CuPt-ordered Al<sub>0.5</sub>Ga<sub>0.5</sub>As by GFN1-xTB (tight binding) -> Hill shear modulus 28.96 GPa, E<sub>VRH</sub> 75.08 GPa, Poisson's ratio (Voigt–Reuss–Hill average) 0.296, estimated Vickers hardness (empirical correlation) 4.374 GPa, v<sub>L</sub> (polycrystal) 4.721 km/s, transverse elastic wave velocity in the polycrystal 2.541 km/s
In2Al2PSb3 (space group Pmm2) by DFT-PBEsol (remark: without LO-TO splitting) -> highest phonon wavenumber at q = 0 (without LO–TO splitting) 384 cm^-1
LaAgCu intermetallic (space group P-6m2, No. 187) by vdW-DF -> formation enthalpy -0.3 eV per atom
spinel magnesium thioaluminate by DFT-PBE -> crystal density 2.558 g cm⁻³, mean nearest-neighbour distance 2.433 Å, a-axis length 10.24 Å, mean distance between the magnesium site and the 4 closest atoms 2.429 Å